Formula  Space group  Case  Theory  Result
trigonal In3As2Sb  P3m1  -  r²SCAN  a-axis length 4.427 Å; c-axis length 10.86 Å
rhombohedral Sb2STe2  R3m  -  PBE+D3(BJ)  a-axis length 4.144 Å; c-axis length 28.69 Å; ρ_calc 6.198 g/cc; ⟨dNN⟩ 2.899 Å; average layer spacing d_avg 9.562 Å
rhombohedral ordered Sr0.5Ca0.5ZrAl4  R3m  titanium replacing zirconium (next to 12 Al, 1 Ca and 3 Zr), 1 in 8  GGA-PBEsol  a-axis length 5.430 Å; c-axis length 27.12 Å; average distance from the impurity site to the 16 nearest atoms 3.163 Å; atomic volume change ΔΩ/Ω0 -0.487 %
trigonal AlB3N4  P3m1  -  GGA-PBE  a-axis length 2.706 Å; c-axis length 8.972 Å; ρ_calc 3.370 g/cc; ⟨dNN⟩ 1.590 Å; minimum distance between any two atoms 1.528 Å
thortveitite-type magnesium pyroarsenate  -  phosphorus replacing oxygen (site 2 of 3), 14.3% P  GGA-PBE  a-axis length 8.373 Å; cell length b 8.409 Å; c-axis length 5.332 Å; average distance from the impurity site to the 2 nearest atoms 2.297 Å; atomic volume change ΔΩ/Ω0 21.03 %
trigonal ordered W0.75Mo0.25SSe  P3m1  -  PBE+D3(BJ)  a-axis length 3.213 Å; c-axis length 24.92 Å
tetragonal ordered Sn0.5Si0.5O2  P-42_1m  indium replacing tin, 1 in 4  r²SCAN  a-axis length 4.474 Å; c-axis length 5.967 Å; average distance from the impurity site to the 6 nearest atoms 2.107 Å; atomic volume change ΔΩ/Ω0 1.082 %
trigonal Co2NiSi6  P-3m1  -  GGA-PBE  a-axis length 3.800 Å; c-axis length 9.370 Å; ρ_calc 4.891 g/cc; ⟨dNN⟩ 2.310 Å; minimum distance between any two atoms 2.291 Å